| Compound | Case | Functional | Remark | 0/-2 CTL referenced to the VBM of amorphous InGa3Zn2O8 [eV] |
|---|---|---|---|---|
| Zn on Hf's site near the interface of amorphous HfO2 on amorphous InGa3Zn2O8 | 0.9 Å into the amorphous HfO2 from interface 2, at a site bonded to 6 O | r2SCAN meta-GGA | one site in one model; the glass itself may hold the carrier; involves a charge at which the stack's own anions bond to each other; the same calculation in HSE06 missed its lab check | 0.71 |